Task: estimate the DFT-r2SCAN result for monoclinic Mo5WIr4Ni2 (Cm).
Answer: mean distance from Mo to its 12 nearest neighbours 2.727 Å and mean distance from W to its 12 nearest neighbours 2.712 Å